First-principles data

r2SCAN molecular dynamics gives the recoil ejection of AlF from the surface of fluorinated Al2O3(0001) (α phase) with 5.1 terminal and 5.1 bridging F atoms/nm² (single trajectory, E_recoil = 33.07 eV, AlF with its bridging ligands kicked collectively along the outward normal, 5 Al–O + 2 F–Al bonds to the surface, Al depth 3.24 Å below the top atom, cell area 1.37 nm², 0 K, leaving fragment = kicked atoms + ligands still attached − any lost) a fragment magnetic moment from atomic-sphere integration, t = 37.67 fs of 0.00 Bohr magnetons, a fragment magnetic moment from atomic-sphere integration, t = 44.59 fs of 0.00 Bohr magnetons, a fragment magnetic moment from atomic-sphere integration, t = 53.11 fs of 0.00 Bohr magnetons, a fragment magnetic moment from atomic-sphere integration, t = 64.49 fs of 0.07 Bohr magnetons, a fragment magnetic moment from atomic-sphere integration, t = 78.71 fs of 0.00 Bohr magnetons and a fragment magnetic moment from atomic-sphere integration, t = 97.52 fs of 0.11 Bohr magnetons.